1. Ag2Cr3TaS8 in Pmna: DFT-HSE06 computed minimum direct energy gap 0.94 eV, computed E_gap with SO coupling 0.93 eV